## Rh(MeCp)(chd) adsorbed on Rh(111) precovered with 5.7 NH per nm², 1.57 nm² cell, chd: 1,3-cyclohexadiene
rev-vdW-DF2 results
max. Rh-C bond length (adsorbate): 2.32 Å
longest carbon-carbon bond length in the adsorbate: 1.54 Å